First-principles data

monoclinic ZrO2 (P21/c), Ba on Zr's site, charge -1, spin 1/2, about C1 symmetry, nucleus: Zr with 7 O at 2.02 to 2.35 Å, 2.14 Å from the atom with the most spin by HSE (remark: this charge is never the stable one) → quadrupolar coupling constant of ⁹¹Zr -25.9 MHz, asymmetry parameter of the electric-field-gradient (EFG) tensor 0.18, spin density integrated over the atom's Voronoi cell 0.003 electrons, atomic p spin population ρp (PAW sphere) 0.001 electrons, integrated d spin density inside the atomic PAW sphere 0.001 electrons